DFT results

MgTe2Zn in P3m1
functional: DFT-PBEsol
density ρ: 4.673 g cm⁻³
average nearest-neighbor distance: 2.672 Å
unit cell dimension a: 4.402 Å
length of lattice vector c: 7.304 Å
mean distance between the tellurium site and the 4 closest atoms: 2.711 Å